Calculated properties

Crystal  Space group  Functional  Result
monoclinic Sc₅As₂  No. 15  r2SCAN  resistivity × MFP, worst axis 44.3 ×10⁻¹⁶ Ω m²; degree of transport spin polarisation -2 %
orthorhombic Ca₃Ni₂  No. 65  r2SCAN  resistivity × MFP, worst axis 41.0 ×10⁻¹⁶ Ω m²